Computed values

| Formula | Symmetry | System | Method | Remark | Result |
|---|---|---|---|---|---|
| GeSi₅ | Imm2 | under uniaxial strain of +1% in the [001] direction | rMGGAC | - | calculated band gap 1.01 eV |
| Sn3SiGe4 | Amm2 | +1% biaxial strain in the (100) plane, other dimensions held | GFN1-xTB (tight binding) | without LO-TO splitting | highest optical phonon frequency at Γ 348 cm-1 |
| W₃MoS₃Se₅ | P3m1 | +1% (0001) biaxial strain | MS2 | - | calculated band gap 0.48 eV |
| CuHfSn | P6₃mc | - | WC | doubtful: it includes the strain energy of another functional's geometry | ΔEf -0.33 eV/atom |
| Zr₂Pt | Immm | - | EAM (force field) | - | Hill-averaged shear modulus GH 27.04 GPa; E_Hill 75.70 GPa; maximum zone-centre vibrational frequency of the computational cell 188.7 cm-1; VRH Poisson's ratio 0.400; longitudinal sound velocity vl (polycrystalline) 4.031 km/s; vt (polycrystal) 1.647 km/s |
| Sc3AlSi2 | Immm | +2.25% shear strain between [100] and [010] | HSE06 | without LO-TO splitting | highest optical phonon frequency at Γ 386 cm-1 |
| Ti2AgZnGa2 | P-6m2 | at 12 GPa | r2SCAN+SOC | - | D(E) averaged from about 0.2 eV below to about 0.2 eV above EF 0.557 states/eV per atom |
| CdPt2In | Pmm2 | - | SCAN | doubtful: it includes the strain energy of another functional's geometry | ΔEf -0.41 eV/atom |